{"formula": "NbNi2Al5", "sg": "C2/m, no. 12", "case": "Co_Ni, 1 out of 8", "xc": "GGA-PBEsol", "substitution energy E_sub [eV]": 0.04}
{"formula": "In2Ga5P4As3", "sg": "Cm, no. 8", "case": "Sn_Ga (site 2 of 5), 1 out of 10", "xc": "r2SCAN+D3(BJ)", "remark": "doubtful", "substitution energy E_sub [eV]": 1.76}
{"formula": "IrPd5", "sg": "P-6m2, no. 187", "xc": "PET-MAD-S 1.6 (machine-learned potential)", "K_0 [GPa]": 191}
{"formula": "Ni5Sn", "sg": "R32", "xc": "TM", "electron spin polarization in an energy window around E_F [%]": -17.84, "highest spin moment of any atom [Bohr magnetons]": 0.239}
{"formula": "SrBe2P2", "sg": "I4/mmm", "case": "neutral P vacancy, 25-atom cell, from the pure elements", "xc": "WC", "remark": "doubtful: it includes the strain energy of another functional's geometry", "formation energy E_f [eV]": 3.15}
{"formula": "Al5GaN5P", "sg": "R3, no. 146", "xc": "r²SCAN", "harmonic mean of the directional hole effective masses [mₑ]": 0.950, "optical transition energy (median) [eV]": 7.596, "enthalpy of mixing ΔH_mix from the R3 end members Al6N5P and Ga6N5P [meV per atom]": -9.218}
{"formula": "SrPtTeO6", "sg": "P312, no. 149", "case": "(11-20) surface plane, 5.2 Å thick layer", "xc": "HSE", "calculated min. direct gap [eV]": 1.608}
{"formula": "Sr2LaMn2O7", "sg": "I4mm, no. 107", "case": "V_La^×, cell size N_atoms = 48", "xc": "optPBE-vdW", "electron spin polarization in an energy window around E_F [%]": 85.49, "total spin magnetic moment of the cell [Bohr magnetons]": 25, "highest spin moment of any atom [Bohr magnetons]": 2.790}
{"formula": "Mg2La3Pt2AuIn", "sg": "Amm2", "case": "(010) surface, 13.2 Å film", "xc": "HSE", "density of states within about 0.2 eV of the Fermi energy [states/eV per atom]": 0.636}
{"formula": "Sn2SSe", "sg": "R3m", "xc": "HSE", "calculated max. energy gap near E_F [eV]": 0.527, "calculated energy separation between the highest filled and lowest empty states [eV]": 0.527}
{"formula": "L21 GdCu2In", "case": "(110) surface plane, 9.3 Å thick layer", "xc": "DFT-LDA", "calculated E_gap [eV]": 0.00}
{"formula": "BaSnF6", "sg": "Fm-3m, no. 225", "case": "(001) surface plane, 9.1 Å thick layer", "xc": "DFT-LDA", "electron affinity (EA) [eV]": 3.83}
{"formula": "InNiO3", "sg": "R3c, no. 161", "case": "(11-20) surface plane, 10.4 Å thick layer", "xc": "EV93", "magnetic moment [μB per atom]": 0.20}
{"formula": "Sr3Mg2Al4", "sg": "C2/m", "xc": "PET-OMat-S (machine-learned potential)", "ΔH_f [eV per atom]": -0.14}
{"formula": "La2Sc2Sb2P", "sg": "I4/mmm, no. 139", "case": "(100) surface plane, 4.8 Å thick layer", "xc": "r²SCAN", "work function φ [eV]": 2.91}
{"formula": "TiNi5Cu2", "sg": "I4/mmm, no. 139", "case": "(100) surface plane, 3.6 Å thick layer", "xc": "v2-sregTM", "density of states within about 0.2 eV of the Fermi energy [states/eV per atom]": 1.065}